According to r2SCAN+rVV10, polar orthorhombic (Pca21) HfO2 with Tb on 6.25% of the cation sites and compensating vacancies on 1.56% of the O sites (stress-free, one quasi-random Hf30Tb2O63 cell, uniform polarization reversal with oxygen crossing the cation planes, through Pbcm) (remark: 4f levels left out) has a transition-state volume per cation of 32.83 Å3 and a computed band gap (at the transition state) of 3.8 eV.